First-principles data

formula, method, remark, valence offset (film less substrate) [eV], conduction offset (film less substrate) [eV], expt.
"chromium tribromide (0001)/zinc oxide (0001)B heterojunction, fit 2", r2SCAN+rVV10 with HSE06 band edges, -, -1.42, -0.944, -
VFeSb(100)/tetragonal zirconia(001) heterojunction, r2SCAN+rVV10 with HSE06 band edges, -, 3.70, -0.548, -
cubic carbon(100)/tribarium silicate (001) heterojunction, r2SCAN+rVV10 with HSE06 band edges, -, 0.489, 0.854, -
zinc carbonate (10-14)/barium ditelluride (100) heterojunction, r2SCAN+rVV10 with HSE06 band edges, -, -3.83, 0.932, -
magnesium iodide (0001)/bismuth oxide (10-1) heterojunction, r2SCAN+rVV10 with HSE06 band edges, -, -1.37, -0.289, -
SrSi6N8(010)/zinc silicon nitride (010) heterojunction, r2SCAN+rVV10 with HSE06 band edges, -, 0.582, 0.144, -
"germanium monosulfide (100)/bismuth oxide (010) heterojunction, fit 2", r2SCAN+rVV10 with HSE06 band edges, -, 1.77, 0.398, -
CaMgC2O6(10-14)/barium telluride (100) heterojunction, r2SCAN+rVV10 with HSE06 band edges, -, -3.38, 1.77, -
F-43m SiC(110) on P42/nmc ZrO2(100), r2SCAN+rVV10 with HSE06 band edges, -, 2.50, -0.970, the interface of ZrO2 with SiC (4H): conduction band offset = 1.6 eV (ZrO2's edge is the higher)
germanium(110)/lithium antimonide (110) heterojunction, r2SCAN+rVV10 with HSE06 band edges, -, 0.548, 0.190, -
thorium dioxide (111)/hexagonal cadmium sulfide (10-10) heterojunction, r2SCAN+rVV10 with HSE06 band edges, -, -1.28, 2.56, -
"titanium disulfide (0001)/boron suboxide (0001) heterojunction, fit 2", r2SCAN+rVV10 with HSE06 band edges, -, 2.36, 0.175, -
lanthanum disilicate (001)/cadmium bromide (0001) [4H polytype] heterojunction, r2SCAN+rVV10 with HSE06 band edges, -, 0.369, 3.43, -
lithium hexafluorozirconate (10-11)/hexagonal boron nitride (0001) heterojunction, r2SCAN+rVV10 with HSE06 band edges, -, -5.01, -1.55, -
CaNb2O4(011)/trigonal silica(01-11) heterojunction, r2SCAN+rVV10 with HSE06 band edges, -, 5.33, -0.443, -
I41/amd HfSiO4(100) on Cmme Pb2OClF(001), r2SCAN+rVV10 with HSE06 band edges, -, -1.76, 2.19, -
barium tungstate (001)/magnesium phosphide (100) heterojunction, r2SCAN+rVV10 with HSE06 band edges, -, -3.89, 0.0998, -
antimony selenide (100)/zinc tin arsenide (110) heterojunction, r2SCAN+rVV10 with HSE06 band edges, -, -0.728, -0.0304, -
barium triselenide (100)/boron(10-11) heterojunction, r2SCAN+rVV10 with HSE06 band edges, -, -0.981, -1.18, -
potassium lanthanum sulfide (0001)/tungsten diselenide (0001) heterojunction, r2SCAN+rVV10 with HSE06 band edges, -, 0.700, 2.73, -
Sr3P4(110)/zinc diphosphide (001) heterojunction, r2SCAN+rVV10 with HSE06 band edges, -, 0.279, -0.346, -
R-3m RbHoSe2(0001) on Fd-3m Ge(110), r2SCAN+rVV10 with HSE06 band edges, 4f levels left out, -0.141, 1.75, -
R-3m Sb2Te2Se(0001) on Fm-3m PbSe(111), r2SCAN+rVV10 with HSE06 band edges, -, -0.347, -0.451, -
"strontium peroxide (001)/rhombohedral alumina(0001) heterojunction, fit 2", r2SCAN+rVV10 with HSE06 band edges, -, 1.83, -1.66, -